Crystal & Space group & Functional & V/N [Å³/atom] \\
\hline
Y₂AlSb & Amm2 & r2SCAN+rVV10 & 25.6 \\
Ba₈PdAu₂ & C2/m & r2SCAN meta-GGA & 49.1 \\
Mg10Ir19B16 & I-43m & r2SCAN meta-GGA & 13.1 \\
Ag5Zn2F12 & C2/m & r2SCAN meta-GGA & 14.0 \\